Formula & Case & Method & Remark & ¹⁷O quadrupolar coupling constant C_Q [MHz] & Electric field gradient asymmetry parameter \\
\hline
amorphous phase of In-Ga-Zn-O with 2:1:3 cation stoichiometry & O atom (bonded to 1 In and 3 Zn; 3.80 Å from the defect) at interstitial H (charge -1; as a hydroxyl; nearest metals Ga at 2.3 Å, Zn at 2.6 Å, Ga at 2.6 Å, In at 2.8 Å and In at 2.8 Å) & r2SCAN meta-GGA & such values missed their lab check; a learned potential made the glass; metals trap two of the electrons, and in HSE06 such forms are almost never as stable as charge +1; includes a lasting rearrangement of the glass; the sign means little, as η is near 1 & 1.95 & 0.94 \\